Calculated properties

K<sub>3</sub>B<sub>2</sub>Ta<sub>3</sub>O<sub>12</sub> (space group P-62m, hexagonal), nickel at the boron position (Ni<sub>B</sub>), site fraction 1/4 | LDA+U | total magnetization of the cell: 3 Bohr magnetons | largest atomic spin magnetic moment: 1.702 Bohr magnetons